The (100) face of tetragonal Ni₂SnTb₂ (P4/mbm) (spin polarisation off) was studied in r²SCAN, where its surface energy γ equals 1.39 J m⁻².
The (231) face of orthorhombic RuSiTi (Ima2) was studied in r²SCAN, where its surface energy γ equals 2.22 J m⁻².